First-principles data

DFT-PBEsol gives Zr6Al2BC in R-3m a DOS within ~0.4 eV of EF of 0.495 states/eV per atom.
DFT (r2SCAN) gives MgGeAl2In2Te8 in Cm, monoclinic a DOS within ~0.4 eV of EF of 0.150 states/eV per atom.
TASK gives Y6CuAuAl4 in I4/mmm a DOS within ~0.4 eV of EF of 0.436 states/eV per atom.
r2SCAN+SOC gives La4PS7 in P-4m2 a DOS within ~0.4 eV of EF of 0.163 states/eV per atom.
DFT (r2SCAN) predicts that IrGe4 in P3121, trigonal (-4.5% biaxial strain in the (0001) plane) has a DOS within ~0.4 eV of EF of 0.229 states/eV per atom, an energy relative to the unstrained structure of 59.14 meV atom⁻¹ and a ⟨σ∥⟩ (tension positive) of -12.83 GPa.
rVV10 predicts that ordered Ga0.875Al0.125Te in P3m1, trigonal (on the lattice of Ga7AlSe8) has a DOS within ~0.4 eV of EF of 0.061 states/eV per atom, a Voigt–Reuss–Hill shear modulus of 29.84 GPa, a Young's modulus E in the Hill approximation of 78.73 GPa, an elastic stiffness constant C11 of 121.2 GPa, an elastic stiffness constant C12 of 55.95 GPa and an elastic stiffness constant C13 of 45.51 GPa.
EV93 predicts that Ag2Sb2MnSe6 in C2, monoclinic (C2 order with 67% unlike pairs) has a DOS within ~0.4 eV of EF of 0.396 states/eV per atom, a spin polarisation near the Fermi level of 42.39 % and a largest single-site spin moment (m_max) of 3.975 μ_B.
rVV10 gives W3TaS4Se4 in Imm2, orthorhombic a DOS within ~0.4 eV of EF of 0.308 states/eV per atom.
DFT-PBEsol predicts that Al3Ni2Ru4Ti3 in P-3m1, trigonal (P-3m1 order with 67% unlike pairs) has a DOS within ~0.4 eV of EF of 0.484 states/eV per atom.
DFT-PBEsol gives Cu2Fe in Fmmm, orthorhombic (on the lattice of FeIr2) a DOS within ~0.4 eV of EF of 1.334 states/eV per atom, a largest single-site spin moment (m_max) of 2.640 μ_B, a MCA energy (positive for easy-axis anisotropy) of 0.157 meV atom⁻¹, a K_MCA (> 0 for an easy axis) of 1.933 MJ/m³ and an orbital magnetic moment of the most magnetic element of 0.112 μ_B.
DFT (r2SCAN) gives Bi2Zr3Sb in Cmcm, orthorhombic (-4.5% uniaxial strain along [010], other dimensions held) a DOS within ~0.4 eV of EF of 0.582 states/eV per atom, an energy relative to the unstrained structure of 34.02 meV atom⁻¹ and a stress along the uniaxial loading direction (positive for tension) of -10.58 GPa.
GFN1-xTB (tight binding) predicts that ReWNb2S8 in Amm2, orthorhombic has a DOS within ~0.4 eV of EF of 0.566 states/eV per atom.
AM05 gives ordered Cs0.75Rb0.25O2 in C2, monoclinic a DOS within ~0.4 eV of EF of 1.298 states/eV per atom.
DFT (LDA) predicts that ordered Hf0.5Ti0.5SeTe in P3m1, trigonal (remark: doubtful: the average over energy may be far from the value at the Fermi level itself, and can even change the other way) has a DOS within ~0.4 eV of EF of 0.420 states/eV per atom.
r2SCAN+rVV10 predicts that Ga2Co4FeMn in R3m, rhombohedral (R3m order with 75% unlike pairs) has a DOS within ~0.4 eV of EF of 0.629 states/eV per atom, a spin polarisation near the Fermi level of -18.81 % and a largest single-site spin moment (m_max) of 3.218 μ_B.
DFT (r2SCAN) predicts that LaB6 in Pm-3m, cubic has a DOS within ~0.4 eV of EF of 0.134 states/eV per atom, a Voigt–Reuss–Hill shear modulus of 140.9 GPa, a Young's modulus E in the Hill approximation of 335.3 GPa, an elastic stiffness constant C11 of 491.5 GPa, an elastic stiffness constant C12 of 23.69 GPa and an elastic stiffness constant C13 of 24.56 GPa. Measurements on it find a Young's modulus of 400 GPa, a C11 of 474 GPa (single crystal, 200 K, ultrasonic) and a C12 of 18.2 GPa (single crystal, 300 K, sound velocity).
hybrid DFT (HSE06) predicts that Ni2UGe2 in I4/mmm, tetragonal has a DOS within ~0.4 eV of EF of 0.359 states/eV per atom and a largest single-site spin moment (m_max) of 2.307 μ_B.
DFT-PBEsol predicts that GaFeMn14 in Amm2, orthorhombic (remark: doubtful) has a DOS within ~0.4 eV of EF of 1.354 states/eV per atom, a spin polarisation near the Fermi level of 2.06 % and a largest single-site spin moment (m_max) of 0.995 μ_B.
DFT (LDA) gives RuHfGe in Pnma, orthorhombic a DOS within ~0.4 eV of EF of 0.455 states/eV per atom.
LDA+SOC predicts that Ru12LaB6 in R-3m, rhombohedral has a DOS within ~0.4 eV of EF of 0.716 states/eV per atom.
DFT (r2SCAN) predicts that InV4NiSe8 in F-43m (remark: doubtful) has a DOS within ~0.4 eV of EF of 0.495 states/eV per atom, a spin polarisation near the Fermi level of 96.98 % and a largest single-site spin moment (m_max) of 2.040 μ_B.
DFT (r2SCAN) predicts that Ti5Sc3C8 in R-3m, rhombohedral has a DOS within ~0.4 eV of EF of 0.360 states/eV per atom.
DFT (r2SCAN) predicts that GeSi10C5 in P3m1 (at 12 GPa) has a DOS within ~0.4 eV of EF of 0.228 states/eV per atom.
DFT (r2SCAN) gives InGa6As5Bi2 in Imm2, orthorhombic (+0.75% biaxial strain in the (001) plane) a DOS within ~0.4 eV of EF of 0.061 states/eV per atom, an energy relative to the unstrained structure of 0.806 meV atom⁻¹ and a ⟨σ∥⟩ (tension positive) of 0.687 GPa.
r2SCAN+rVV10 gives ordered Hf0.5Ti0.5Ag5 in I4/mmm, tetragonal a DOS within ~0.4 eV of EF of 0.540 states/eV per atom.
r2SCAN+rVV10 predicts that Pd7Pt3Fe2 in C2/m, monoclinic (on the lattice of Fe2Pt3Ni7) has a DOS within ~0.4 eV of EF of 0.696 states/eV per atom, a spin polarisation near the Fermi level of -23.91 % and a largest single-site spin moment (m_max) of 3.328 μ_B.
TM gives ordered Ba0.5Sr0.5Co2P4 in P4/mmm, tetragonal a DOS within ~0.4 eV of EF of 0.576 states/eV per atom.
hybrid DFT (HSE06) predicts that SnAlFe14 in Cmmm, orthorhombic has a DOS within ~0.4 eV of EF of 0.334 states/eV per atom, a spin polarisation near the Fermi level of -45.86 % and a largest single-site spin moment (m_max) of 3.041 μ_B.
hybrid DFT (HSE06) gives Ta2MoWCo8 in P-4m2 a DOS within ~0.4 eV of EF of 0.837 states/eV per atom.
DFT-PBEsol gives NiRuMo2Si2 in F-43m, cubic a DOS within ~0.4 eV of EF of 0.916 states/eV per atom, a spin polarisation near the Fermi level of 4.55 % and a largest single-site spin moment (m_max) of 0.287 μ_B.
hybrid DFT (HSE06) gives Cu7ScO12 in Im-3, cubic a DOS within ~0.4 eV of EF of 0.209 states/eV per atom.
vdW-DF-cx predicts that ordered Ba0.5Sr1.5YO3 in C2, monoclinic has a DOS within ~0.4 eV of EF of 0.228 states/eV per atom.